First-principles data

[r2SCAN+rVV10] monoclinic Cs2Sb3Te6 (No. 12): K_0 = 23 GPa
[DFT-r2SCAN] Mn3Co3Ga2 (P-4m2): K_0 = 144 GPa
[r2SCAN+U] rhombohedral MgGaTi(PO4)3 (No. 161): K_0 = 144 GPa
[DFT-r2SCAN] orthorhombic Mg2ZnSeS2 (No. 36): K_0 = 61 GPa
[DFT-r2SCAN] rhombohedral LaTiN2 (No. 166): K_0 = 190 GPa
[DFT-r2SCAN] Ca2CoIn8 (P4/mmm): K_0 = 52 GPa
[DFT-r2SCAN] sudburyite (PdSb) (P63/mmc): K_0 = 115 GPa
[r2SCAN+D4] rhombohedral Bi8Se3 (No. 166): K_0 = 34 GPa
[DFT-r2SCAN] triclinic LaBN2 (No. 2): K_0 = 128 GPa
[r2SCAN+rVV10] monoclinic ZnNb2SbTe3 (No. 6): K_0 = 64 GPa
[DFT-r2SCAN] ScNi5 (F-43m): K_0 = 175 GPa
[DFT-r2SCAN] TlMn2Se4 (P2/m): K_0 = 33 GPa